Computed values

Task: estimate the HSE06 hybrid DFT result for the Nb-Si pair (Nb_{Zr}–Si_{Zr}) in m-zirconium oxide (charge -1, spin 1, about C1 symmetry, nucleus: Nb with 7 O at 2.15 to 2.30 Å, part of the defect and with the most spin) (remark: transition-metal guests' couplings missed their lab check; much of the isotropic part may be the PAW potential's error; the PAW potential put a test molecule's isotropic part far off; the orbital term is left out, and may be large).
Answer: smallest-magnitude principal value of the ⁹³Nb hyperfine tensor -215 MHz, ⁹³Nb HFC principal value (middle in magnitude) -276 MHz, largest-magnitude ⁹³Nb A-tensor eigenvalue -319 MHz and core-polarisation contribution to A_iso(⁹³Nb) -43.8 MHz